Simulation summary

With PBE, we obtain for a neutral V(C) center (2-fold site) in CGa4 (R-3m) (calculated in a cell of 30 atoms) a mean outward relaxation of the nearest neighbours around the defect of 0.911 Å and a maximum host-atom displacement of 0.911 Å.

With LDA, we obtain for a neutral W vacancy in WO3 (Pm-3m) (32-atom cell) a mean outward relaxation of the nearest neighbours around the defect of 0.014 Å and a maximum host-atom displacement of 0.014 Å.

With PBE, we obtain for a neutral v(N) center (next to 1 Nb, 3 Ta and 1 V) in N6Nb2Ta3V (P3) (calculated in a cell of 36 atoms) a mean outward relaxation of the nearest neighbours around the defect of -0.005 Å and a maximum host-atom displacement of 0.091 Å.

With PBE, we obtain for a neutral V(Ir) center in calcium iridate (CaIrO3) (Cmcm) (calculated in a cell of 30 atoms) a mean outward relaxation of the nearest neighbours around the defect of 0.202 Å and a maximum host-atom displacement of 0.543 Å.

With PBE, we obtain for a neutral V(O) center (next to 1 Sb and 2 Ta) in O5SbTa (C2/m) (calculated in a cell of 28 atoms) a mean outward relaxation of the nearest neighbours around the defect of 0.061 Å and a maximum host-atom displacement of 0.630 Å.

Calculations on a neutral Se vacancy (site 1 of 3) in Zn2SeTe (P3m1) (36-atom cell) with PBE yield a mean outward relaxation of the nearest neighbours around the defect of 0.008 Å and a maximum host-atom displacement of 1.017 Å.

With PBE, we obtain for a neutral V(Ni) center (site 2 of 2) in Cs2Ni3Se4 (Fmmm) (calculated in a cell of 36 atoms) a mean outward relaxation of the nearest neighbours around the defect of 0.118 Å and a maximum host-atom displacement of 0.149 Å.

With PBEsol, we obtain for a neutral V(In) center in AlInN2 (I-42d) (calculated in a cell of 32 atoms) a mean outward relaxation of the nearest neighbours around the defect of 0.343 Å and a maximum host-atom displacement of 0.348 Å.

With PBEsol, we obtain for a neutral V(S) center in manganese sulfide (MnS) (R-3m) (calculated in a cell of 28 atoms) a mean outward relaxation of the nearest neighbours around the defect of -0.241 Å and a maximum host-atom displacement of 0.653 Å.

With PBE, we obtain for a neutral Ti(Zr) center in Si4Ti3Zr (Pm) (calculated in a cell of 32 atoms) a mean outward relaxation of the nearest neighbours around the defect of -0.050 Å and a maximum host-atom displacement of 0.074 Å.

With PBEsol, we obtain for a neutral V(Si) center in CoNiSi4 (P4/mmm) (calculated in a cell of 24 atoms) a mean outward relaxation of the nearest neighbours around the defect of 0.020 Å and a maximum host-atom displacement of 0.047 Å.

Calculations on a neutral O vacancy (4-fold site) in InGaAl2O6 (R3) (40-atom cell) with PBE yield a mean outward relaxation of the nearest neighbours around the defect of -0.053 Å and a maximum host-atom displacement of 0.533 Å.